Computed values

According to PBEsol ΔSCF on r²SCAN+rVV10 geometries, a surface Zn atom (bonded to 4 O; 1.2 Å below the adsorbate-free surface's top heavy atom; one of 3 alike) beside reacted B2H6 (rearranged) on ZnO(0001) (wurtzite, hydroxylated, 5.6 bridging OH/nm²) (coverage 0.92 per nm²) (remark: its lab check passed, but had no case like this; the slab has an unscreened polarization field; the slab's own field lowers the top's lines by roughly 0.2 eV against the substrate's; other products may be lower) has a core-level Zn 2p3/2 binding-energy shift (relative to the substrate's own line) of 0.39 eV.